Hg₂GeSiAs₄ (I4̄) by SOGGA -> elastic constant C44 40.50 GPa, Poisson's ratio (Hill average) 0.302, longitudinal speed of sound in a polycrystal 3.957 km/s, transverse speed of sound in a polycrystal 2.106 km/s, elastic Debye temperature 242.1 K
LaZrNi₂Ge₂ (P3̄m1) by MACE-MPA-0 (machine-learned potential) -> elastic constant C44 45.58 GPa, Poisson's ratio (Hill average) 0.276, longitudinal speed of sound in a polycrystal 4.864 km/s, transverse speed of sound in a polycrystal 2.708 km/s, elastic Debye temperature 338.1 K
Cd₃MgS₃Te (R3m) by PET-OMAD-S (machine-learned potential) -> elastic constant C44 14.21 GPa, Poisson's ratio (Hill average) 0.360, longitudinal speed of sound in a polycrystal 4.002 km/s, transverse speed of sound in a polycrystal 1.870 km/s, elastic Debye temperature 210.6 K
SrLaAg₂As₂ (P3̄m1) by PET-MAD-S 1.6 (machine-learned potential) -> elastic constant C44 30.83 GPa, Poisson's ratio (Hill average) 0.280, longitudinal speed of sound in a polycrystal 3.831 km/s, transverse speed of sound in a polycrystal 2.119 km/s, elastic Debye temperature 242.0 K